{"formula": "Na3Mg2OsO6", "sg": "C2/m", "xc": "r²SCAN shifted to the HSE06 gap", "long-wavelength refractive index": 1.94, "high-frequency dielectric constant": 3.75, "n at 589 nm": 2.01, "long-wavelength birefringence": 0.116, "optical birefringence at 589 nm": 0.160, "νd": 13}